r2SCAN predicts that TaAlGe (Cmcm) has an enthalpy of formation of -0.20 eV per atom.
r2SCAN predicts that Li2Mg5Ga4Te12 (I-4) has an enthalpy of formation of -0.80 eV per atom.
HSE06 gives CdInAlGeP4 (I-4) an enthalpy of formation of -0.34 eV per atom.
r2SCAN predicts that ordered Hf0.5Zr0.5O2 (P21) has an enthalpy of formation of -3.80 eV per atom.